Computed values

- monoclinic HfO2, pair made of a Ti-on-Hf substitution and H in an interstitial position, total magnetic moment 1 μB for q = -2 and 2 μB for q = -3: DD-r2SCAN + one-dimensional multiphonon theory with HSE06 coupling (remark: the pair isn't bound at some charges; such values missed their lab check badly, and real capture can be far faster) direct NMP electron capture cross section, 300 K, charge state -2 1e-18 cm²
- a-SiO2 with a free-OH surface coverage of 1.4 groups/nm², etch step (*O)SiF3 + HF(g) + HF(g) → *OH + HF(g) + SiF4(g) (HF breaking the last Si-O back bond, with a second HF as the proton's relay; once the site has reacted with 2 HF), initial coordination shell of the reacting Si: 3 F at 1.56, 1.57 and 1.58 Å plus 1 O at 1.59 Å, scissile bond 1.59 Å, supercell area 1.45 nm²: HSE06-D3(BJ)//r2SCAN+rVV10 (remark: r2SCAN+rVV10 missed its lab check on barriers; a lower path may exist; one patch of a glass that a learned potential made; one site of one small amorphous model; the barrier may be largely the molecule's release from another site; the surface is metastable, as it has a lower form) reaction barrier measured from the adsorbed initial state 1.46 eV, barrier height relative to the separated reactants 0.31 eV, reverse barrier from the adsorbed products 1.19 eV